Calculated properties

| Crystal | Symmetry | Case | Theory | Remark | Result |
|---|---|---|---|---|---|
| beta-gallium sesquioxide | C2/m | Ir-on-Ga substitution, 6-fold O-coordinated Ga site, mean distance 2.00 Å, total magnetic moment 1 μB for q = +1 and 0 μB for q = 0 | r2SCAN | such values missed their lab check | emission FWHM at 0 K for electron capture in charge state +1 0.50 eV |
| reactant complex of the gas-phase abstraction by OH from Sc(N(CH3)2)3, giving Sc(CH3NCH2)(N(CH3)2)2 and H2O | - | spin multiplicity 2 | ωB97M-V//ωB97X-D3(BJ) | not checked against measurements | enthalpy at 298 K with respect to the infinitely separated reactants -303.0 kJ mol⁻¹ |
| reconstructed amorphous SiO2 with F | - | one impact of a neutral 50 eV Ar atom, incident at 30° from the normal, on a line that passes 1.22 Å from F at the top and 0.88 Å from O 3.1 Å below the top, slab at 0 K | r²SCAN molecular dynamics | not checked against measurements; one trajectory, not a mean; a learned potential made the glass | kinetic energy retained by the reflected argon 4.41 eV; fraction of incident energy retained by the reflected Ar 8.8 %; off-normal exit angle of the reflected Ar projectile 11 degrees; Ar scattering angle on reflection (0 = undeflected) 159 degrees |
| zinc-blende InP | F-43m | Mg on In's site next to P on In's site, charge 0, spin 1/2, about C1 symmetry, nucleus: P with 3 P at 2.23 to 2.27 Å, part of the defect, 2.64 Å from the atom with the most spin | PBEsol on HSE06 geometries | - | spin density integrated over the atom's Voronoi cell 0.157 electrons |
| gaseous GaCl2(hmds) | - | name: (bis(trimethylsilyl)amido)dichlorogallium | r²SCAN-D4//ωB97X-D3(BJ) | not checked against measurements | first adiabatic ionization energy 8.12 eV; EA (adiabatic) 1.51 eV; vertical detachment energy of the anion 2.92 eV |
| InAl3As4 | P-43m | P on Al's site, an ordered alloy | r2SCAN | - | local magnetic moment on the P atom in charge state -1, within its PAW sphere 0.20 Bohr magnetons |
| reaction Cu(hfac)(cod)(g) + 7/6 [AlH(CH3)2]3(g) → CuAl2(s) + Al(hfac)(CH3)2(g) + 1/2 Al(CH3)3(g) + cod(g) + 7/2 CH4(g) | - | cod: 1,5-cyclooctadiene, hfac: hexafluoroacetylacetonate | ωB97M(2) with measured sublimation enthalpies and rev-vdW-DF2's formation energy of the solid | the same calculation in ωB97M-V missed its lab check | enthalpy change of the reaction at 298 K -2.68 eV |
| manganese-doped germanium (Fd-3m) with a substitutional dopant concentration of 6.8×10²⁰ cm⁻³ (1.56 at.%) | - | non-SOC calculation, ordered array of neutral impurities, host at its undoped r2SCAN lattice constants, conduction band edge defined at L | HSE06 on r²SCAN geometries | not checked against measurements; a negative gap means that bands overlap; its carriers are neither clearly free nor bound | calculated Eg between filled and empty bands (doped supercell, sampled k-points) -0.494 eV |
| (110) surface of molybdenum with a 2×1 superstructure of oxygen in threefold hollows at half-monolayer coverage | - | C atom (in C4H10AlO; bonded to 3 H and Al) of reacted AlMe2(OiPr) (split into C4H10AlO (on Mo and O) and CH3 (on Mo)), at a coverage of 0.89/nm² | r²SCAN ΔSCF on r²SCAN+rVV10 geometries | not checked against measurements; other products may be lower; the hole is probably overscreened in this small cell | ΔBE (C 1s, adsorbate-free surface WF added) vs. C bonded to 3 H and Al in the gas-phase DMAI monomer, AlMe2(OiPr) -0.20 eV |
| pristine In0.5Ga0.5As(110) | - | O atom (bonded to Ru, and to 2 In of the surface) of intact adsorbed RuO4, at a coverage of 0.69/nm² | r²SCAN on r²SCAN+rVV10 geometries | the alloy is an ordered stand-in; a bond of the surface opens | ground-state partial charge on O from Bader analysis -1.05 e |
| zirconium(IV) silicate | I4_1/amd | F–P complex (F_O–P_Si), charge -1, spin 1/2, about C1 symmetry, nucleus: P with 3 O at 1.62 to 1.65 Å, part of the defect, 3.06 Å from the atom with the most spin | HSE06 | this charge is never the stable one; the isotropic part lacks core polarization | isotropic component of the phosphorus-31 hyperfine tensor 265 MHz; anisotropic part of the ³¹P hyperfine tensor, (A∥ − a_iso)/2 11.1 MHz |
| reaction of SiF3(SiH2F) with H2O in water to give SiH3F and SiF3(OH) | - | un-ionized molecules at 1 M in pure water, without explicit solvation | DLPNO-CCSD(T)/CBS//B3LYP-D4 plus ωB97M-V/SMD solvation | checked against only a few measurements | reaction free energy at 25 °C -136.4 kJ mol⁻¹ |
| Al7BN8 | Cm | Ca-on-Al substitution, ordered alloy, Wyckoff position 4b coordinated by 4 N atoms at 1.90 Å on average, in the growth limit that minimizes the defect formation energy, with Ca and Al chemical potentials of -1.53 and -2.23 eV referenced to the pure elements | r²SCAN with HSE06 band edges + a polaron self-interaction correction | a lower state may be missing; the host itself is unstable; the chemical potentials are unsure; not converged with the cell's size; not checked against measurements | formation energy in the 0 charge state with the Fermi level at the valence band maximum 3.38 eV |
| Ru_Co at the CoSi2(111) (Si-terminated)/bilayer-graphene coincidence interface | - | area per solute 1.10 nm², commensurate at 3:7 surface cells, twist angle of 10.9°, in-plane strains of 0.1% and 0.1% in the graphene | RPBE+D4 | the same calculation in r2SCAN missed its lab check; an idealized interface, with no sites tried inside the graphene | Rice-Wang change in cleavage work per impurity atom (negative when embrittling), impurity left on the CoSi2 side of the cleaved interface 0.03 eV |
| cubic yttrium sesquioxide | Ia-3 | Fe-on-Y substitution, charge 0, spin 5/2, on the Y site with 6 O at a mean 2.28 Å, about S6 symmetry, nucleus: O with 1 Fe at 2.13 Å and 3 Y at 2.27 to 2.32 Å, 2.13 Å from the atom with the most spin, mean of 6 alike | HSE06 | - | isotropic hyperfine interaction with the oxygen-17 nucleus -9.33 MHz; uniaxial hyperfine constant b of the oxygen-17 nucleus (A∥ = a + 2b) -2.39 MHz; ¹⁷O quadrupolar coupling constant CQ -2.34 MHz; EFG asymmetry parameter η 0.20; spin density integrated over the atom's Voronoi cell 0.105 electrons; l = 0 projected spin population in the atom's PAW sphere 0.006 electrons |
| cyclo[CH(SiI)CHCHCHCH] adsorbed on Ni/Si-terminated NiSi(010) (axes b < a < c) | - | - | rev-vdW-DF2 | this method missed its lab check | reaction energy of formation from gaseous HI, SiH4, CH4 and H2 2.55 eV |
| monoclinic zirconium(IV) oxide | - | Si–O complex (Si_Zr–O_i), charge +1, spin 1/2, about C1 symmetry, nucleus: O with 1 O at 1.32 Å and 2 Zr at 2.24 to 2.55 Å, 1.32 Å from the atom with the most spin | r²SCAN on HSE06 geometries | in a test radical the isotropic part was over 25% off the all-electron value | isotropic hyperfine interaction with the oxygen-17 nucleus -41.8 MHz; uniaxial hyperfine constant b of the oxygen-17 nucleus (A∥ = a + 2b) -59.4 MHz |
| gas-phase dissociative electron attachment e⁻ + BMe2(CH2SiMe3) → BMe(CH2SiMe3) + CH3⁻ | - | - | ωB97M-V//ωB97X-D3(BJ) | not checked against measurements | thermodynamic energy threshold E_thr at 0 K 4.43 eV |
| NH2 on a c(2×2)-Cl/Cu(100) surface with half a monolayer of Cl in the fourfold hollows | - | coverage 0.99 × 10¹⁴ cm⁻², molecular state | RPBE | a bond of the surface opens | shortest adsorbate–surface N–Cu distance 1.95 Å |
| W | Pm-3n | Ga migration by the vacancy mechanism, on W's site, paired with a vacancy of W | PBEsol on r²SCAN geometries | the same calculation in r2SCAN missed its lab check on differences between solutes | Ea for diffusion, equilibrium cv 6.35 eV; extrinsic diffusion activation energy (fixed vacancy concentration) 2.60 eV |
| 2H-MoTe2 (P63/mmc) with N on 6.25% of the Te sites (1.6×10²¹ cm⁻³) | - | bulk layered crystal, periodic array of neutral dopants, at the undoped r2SCAN+rVV10 lattice, no spin-orbit coupling | r²SCAN on r²SCAN+rVV10 geometries | not checked against measurements | calculated doping-induced band gap change between the host-like band edges 0.485 eV |
| Si on C's site near the interface of SiO2 on 4H-SiC(11-20) | - | 0.5 Å into the 4H-SiC from interface 1, at a site bonded to 4 Si | HSE06 | one site in one model; a metastable level; includes a wider rearrangement of the stack; involves a charge that breaks a bond of the interface's own; this method missed its lab check; includes rebonding | optical transition level for charge +1 → 0 above EV of 4H-SiC 1.79 eV; reorganization energy in the final charge state, q = +1 → 0 0.97 eV; optical transition level for charge 0 → +1 above EV of 4H-SiC 0.20 eV; reorganization energy in the final charge state, q = 0 → +1 0.62 eV; total mass-weighted displacement, +1/0 15.3 amu^½ Å |
| α-AlF3(01-12) carrying one AlF3 adspecies | - | reaction Al* + 3 F* + CH3CN(g) → AlF3(CH3CN)(g) at the added Al atom (originally bonded to 5 F), simulation cell with a 1.92 nm² cross-section parallel to the surface | RPBE//r²SCAN+rVV10 | not checked against measurements | overall ΔE per removed atom 0.67 eV |
| SiO2/Si0.5Ge0.5(001) stack with the Si0.5Ge0.5 coherently strained to silicon | - | O atom (bonded to 2 Si at 1.60 to 1.64 Å with an angle of 145°; 3.2 Å from the defect's centre; 0.8 Å into the amorphous SiO2 from the interface) at a Si dangling bond (backed by two Si and one Ge, a model of the Pb1 centre) (charge -1; 0.7 Å into the Si0.5Ge0.5 from the interface) in a stack | PBEsol ΔSCF on HSE06 geometries | atoms' shifts narrowly missed their lab check; one small model of the interface; the alloy is an ordered stand-in | O 1s core-level shift relative to the same atom in the defect-free structure -0.61 eV; O 1s initial-state shift referenced to the same atom without the defect -0.53 eV; contribution of final-state screening to the oxygen 1s XPS shift compared with the same atom without the defect -0.08 eV |